{"compound": "α-AlF₃(011̄2) carrying one AlF₃ adspecies", "system": "ligand transfer F* + Si(CH3)4 → CH3* + SiF(CH3)3, which hands CH3 to the added Al atom (originally bonded to 5 F), 1.92 nm² cell", "method": "rev-vdW-DF2//r²SCAN+rVV10", "remark": "not checked against measurements", "initial-state adsorption energy E_ads (negative values indicate binding) [eV]": -0.72, "ΔE from separated reactants to adsorbed products, prior to desorption [eV]": -0.96, "ΔE (separated reactants → separated products, most stable surface structure found) [eV]": 0.14}
{"compound": "clean (001) surface of germanium with 2×1 periodicity", "system": "reaction Si3H8(g) → SiH(SiH3)2* + H* (dissociative adsorption) at neighbouring atoms of two dimers in one row (bare Ge and bare Ge), 2.56 nm² cell", "method": "HSE06-D3(BJ)//r²SCAN+rVV10", "remark": "not checked against measurements", "binding energy before reaction (negative if bound) [eV]": -1.07, "reaction energy relative to the separated reactants [eV]": -1.95}
{"compound": "Si(111), with one H on each top Si atom", "system": "etch step (*Si)3SiH + CF3(g) → (*Si)3Si• + CHF3(g) (CF3• taking H), 1.15 nm² cell", "method": "HSE06-D3(BJ)//r²SCAN+rVV10 with a ωB97M-V cluster correction", "remark": "not checked against measurements", "binding energy of the reactant to the surface (negative if bound) [eV]": -0.15, "energy of the separated products relative to the separated reactants [eV]": -1.27, "reaction energy before product desorption (relative to isolated reactants) [eV]": -1.40, "E_des of the gaseous product [eV]": 0.13}
{"compound": "amorphous Ta2O5 with 4.7 OH per nm²", "system": "reaction O-H* + AlMe2Cl → O-AlMeCl* + CH4 (first ligand exchange), 1.27 nm² cell", "method": "RPBE//r²SCAN+rVV10", "remark": "not checked against measurements; one patch of a glass that a learned potential made; other bonds change too", "binding energy before reaction (negative if bound) [eV]": -1.23}
{"compound": "SiO₂(101) surface (α-cristobalite) bearing 4.9 OH/nm² as single silanols", "system": "reaction O-AlEt2* + H2O → O-AlEt(OH)* + C2H6 (co-reactant's ligand exchange; following O-H* + AlEt3 → O-AlEt2* + C2H6; the grafted Al is bonded to one O and one OH of the surface), 1.63 nm² cell", "method": "HSE06-D3(BJ)//r²SCAN+rVV10", "remark": "not checked against measurements", "binding energy before reaction (negative if bound) [eV]": -1.01, "overall reaction energy, from separated reactants to separated products [eV]": -1.05, "reaction energy for the lowest-energy site found, between separated reactants and separated products [eV]": -1.86, "energy of the adsorbed products relative to the separated reactants, before desorption [eV]": -1.36, "energy required to desorb the gaseous product [eV]": 0.31}
{"compound": "bare monoclinic HfO2(-111)", "system": "ligand transfer O* + NbF5 → O-NbF4* + F*, which hands F to a top Hf atom (originally bonded to 6 O), 1.31 nm² cell", "method": "HSE06-D3(BJ)//r²SCAN+rVV10", "remark": "not checked against measurements", "initial-state adsorption energy E_ads (negative values indicate binding) [eV]": -3.50, "reaction energy from the separated reactants to the product [eV]": -3.43, "best-site reaction energy, ΔEr, with the separated reactants as the zero of energy [eV]": -3.80}
{"compound": "strained Si₀.₅Ge₀.₅(001)-(2×1):Cl, lattice-matched in plane to Si (strain −2.0%)", "system": "reaction H2(g) + Cl* → H* + HCl(g) (exchange with a surface group; the two bonds swap partners) at a surface Si atom, 2.36 nm² cell", "method": "RPBE//r²SCAN+rVV10", "remark": "not checked against measurements; one random arrangement of the alloy", "binding energy before reaction (negative if bound) [eV]": 0.01, "overall reaction energy, from separated reactants to separated products [eV]": 0.49, "energy of the adsorbed products relative to the separated reactants, before desorption [eV]": 0.51, "energy required to desorb the gaseous product [eV]": -0.02}
{"compound": "bare β-Ga₂O₃(010)", "system": "reaction Hf(NMe2)4 → Hf(NMe2)3* + NMe2* (dissociative adsorption), 1.37 nm² cell", "method": "HSE06-D3(BJ)//r²SCAN+rVV10", "remark": "not checked against measurements", "binding energy before reaction (negative if bound) [eV]": -5.07, "reaction energy relative to the separated reactants [eV]": -6.62, "E(product, best site found) − E(separated reactants) [eV]": -6.81}
{"compound": "bare α-Al2O3(1-102)", "system": "etch step HCl(g) → Cl (on 1 Al) + H (on 1 O) (HCl splitting its H-Cl bond, starting over Al and O), 1.22 nm² cell", "method": "rev-vdW-DF2//r²SCAN+rVV10", "remark": "not checked against measurements", "initial-state adsorption energy E_ads (negative values indicate binding) [eV]": -0.47, "reaction energy from the separated reactants to the product [eV]": -1.87}
{"compound": "bare anatase TiO₂ (101) slab", "system": "etch step HBr(g) → Br (on 1 Ti) + H (on 1 O) (HBr splitting its H-Br bond, starting over Ti and O), 1.16 nm² cell", "method": "r²SCAN+rVV10", "remark": "not checked against measurements", "initial-state adsorption energy E_ads (negative values indicate binding) [eV]": -0.44, "reaction energy from the separated reactants to the product [eV]": -1.14}
{"compound": "fluorinated m-ZrO₂(1̄11) with 18.0 F/nm²", "system": "ligand transfer F* + AlCl(CH3)2 → CH3* + AlFCl(CH3), which hands CH3 to a top Zr atom (originally bonded to 5 F and 3 O), 1.33 nm² cell", "method": "ωB97M-V//r²SCAN+rVV10", "remark": "not checked against measurements; the starting site has a lower form; the surface is metastable, as it has a lower form", "initial-state adsorption energy E_ads (negative values indicate binding) [eV]": -1.49, "net reaction energy including product desorption, relative to the separated reactants [eV]": 0.36, "ΔE from separated reactants to adsorbed products, prior to desorption [eV]": -1.17, "E_des(product) [eV]": 1.53}
{"compound": "amorphous Si₃N₄ surface terminated with 4.3 NH₂ and 4.3 NH per nm²", "system": "etch step (*N)3Si(NH2) + H2O(g) → (*N)2Si(NH2)(OH) + *NH (H2O breaking the Si-N back bond), at the Si that starts bonded to N at 1.73, N at 1.73, N at 1.79 and N at 1.79 Å, whose 1.79 Å bond breaks, 1.16 nm² cell", "method": "r²SCAN+rVV10", "remark": "not checked against measurements; one patch of a glass that a learned potential made; one site of one small amorphous model; the surface is metastable, as it has a lower form", "binding energy of the reactant to the surface (negative if bound) [eV]": -0.73, "E(product) − E(separated reactants) at the best site found [eV]": -1.66}
{"compound": "otherwise H-covered 4H-SiC(0001) with bilayer steps", "system": "reaction N2(g) → N2* (addition to dangling bonds; one N atom bonds to each site) at an atom of a step's edge and the lower terrace's nearest (bare C and bare Si), 2.62 nm² cell", "method": "r²SCAN+rVV10", "remark": "not checked against measurements; one of the step's bonds has already formed", "binding energy before reaction (negative if bound) [eV]": -0.54}
{"compound": "clean (101̄0) surface of Al₀.₅Ga₀.₅N", "system": "reaction NH3(g) → NH2* + H* (dissociative adsorption; NH2 goes to the Ga atom and H to the N atom) at two bonded surface atoms (bare Ga and bare N), 1.27 nm² cell", "method": "r²SCAN+rVV10", "remark": "not checked against measurements; one random arrangement of the alloy; the adsorbed state is at another site", "binding energy before reaction (negative if bound) [eV]": -1.98}
{"compound": "TiN(111), with a full layer of NH in the places of the next N", "system": "etch step *NH + HBr(g) → Br (held as an anion, near the surface but with no covalent bond to it) + *NH-H (HBr splitting its H-Br bond), 0.93 nm² cell", "method": "rev-vdW-DF2//r²SCAN+rVV10", "remark": "not checked against measurements", "initial-state adsorption energy E_ads (negative values indicate binding) [eV]": -0.32, "reaction energy from the separated reactants to the product [eV]": -0.89}
{"compound": "MgO(100) clean surface", "system": "reaction MoO2Cl2 → MoO2Cl* + Cl* (dissociative adsorption), 1.41 nm² cell", "method": "RPBE//r²SCAN+rVV10", "remark": "not checked against measurements", "binding energy before reaction (negative if bound) [eV]": -0.45}
{"compound": "Si₀.₇₅Ge₀.₂₅(001)-(2×1), clean surface", "system": "reaction Si2H6(g) → Si2H5* + H* (dissociative adsorption) at the two atoms of one dimer (bare Si and bare Si), 2.41 nm² cell", "method": "RPBE//r²SCAN+rVV10", "remark": "not checked against measurements; one random arrangement of the alloy", "binding energy before reaction (negative if bound) [eV]": 0.15, "reaction energy relative to the separated reactants [eV]": -1.53}
{"compound": "(0001) facet of LaF₃", "system": "ligand transfer F* + Sn(acac)2 → acac* + SnF(acac), which hands acac to a top La atom (originally bonded to 9 F), 1.33 nm² cell", "method": "ωB97M-V//r²SCAN+rVV10", "remark": "not checked against measurements", "initial-state adsorption energy E_ads (negative values indicate binding) [eV]": -1.62, "ΔE from separated reactants to adsorbed products, prior to desorption [eV]": -1.19}
{"compound": "AlN(101̄0) with Al-OH and N-H surface groups, one on each top Al and N atom", "system": "reaction O-H* + HfCl4 → O-HfCl3* + HCl (first ligand exchange), 0.93 nm² cell", "method": "ωB97M-V//r²SCAN+rVV10", "remark": "not checked against measurements", "binding energy before reaction (negative if bound) [eV]": -2.60}
{"compound": "monolayer MoS2, with one top S in 16 missing", "system": "etch step HBr(g) → Br (on 1 Mo) + H (on 2 Mo) (HBr splitting its H-Br bond, starting over Mo and S), 1.40 nm² cell", "method": "HSE06-D3(BJ)//r²SCAN+rVV10", "remark": "not checked against measurements", "initial-state adsorption energy E_ads (negative values indicate binding) [eV]": -0.41, "reaction energy from the separated reactants to the product [eV]": -0.48}
{"compound": "wurtzite ZnO(0001) with a bridging hydroxyl coverage of 5.6 OH/nm²", "system": "reaction O-H* + Sn(iPr)(NMe2)3 → O-Sn(iPr)(NMe2)2* + HNMe2 (first ligand exchange), 1.08 nm² cell", "method": "r²SCAN+rVV10", "remark": "not checked against measurements; the polar slab has an unscreened field", "binding energy before reaction (negative if bound) [eV]": -2.24, "overall reaction energy, from separated reactants to separated products [eV]": -1.70, "reaction energy for the lowest-energy site found, between separated reactants and separated products [eV]": -2.22, "energy of the adsorbed products relative to the separated reactants, before desorption [eV]": -2.45, "energy required to desorb the gaseous product [eV]": 0.75}
{"compound": "clean Al0.5Ga0.5As(110)", "system": "reaction PH3(g) → PH2* + H* (dissociative adsorption; PH2 goes to the Ga atom and H to the As atom) at two bonded surface atoms (bare Ga and bare As), 1.36 nm² cell", "method": "ωB97M-V//r²SCAN+rVV10", "remark": "not checked against measurements; one random arrangement of the alloy", "binding energy before reaction (negative if bound) [eV]": -0.79, "reaction energy relative to the separated reactants [eV]": -0.53}
{"compound": "clean (101̄0) surface of GaN", "system": "reaction NH2N(CH3)2(g) → NH2* + N(CH3)2* (dissociative adsorption; NH2 goes to the N atom and N(CH3)2 to the Ga atom) at two top atoms that surface each other across a trough (bare Ga and bare N), 1.32 nm² cell", "method": "ωB97M-V//r²SCAN+rVV10", "remark": "not checked against measurements", "binding energy before reaction (negative if bound) [eV]": -2.34, "reaction energy relative to the separated reactants [eV]": -1.66}